DFT results

## SnPbF4 (P4/mmm)
PET-MAD-S 1.6 (machine-learned potential) results
remark: doubtful: the cell and its end members may not have kept one structure
ΔH_mix relative to PbF₂ (Fm3̄m) and SnF₂ (Fm3̄m): 1.234 meV atom⁻¹

## SnPb₃F₈ (Pm3̄m)
PET-MAD-S 1.6 (machine-learned potential) results
remark: doubtful: the cell and its end members may not have kept one structure
ΔH_mix relative to PbF₂ (Fm3̄m) and SnF₂ (Fm3̄m): -0.023 meV atom⁻¹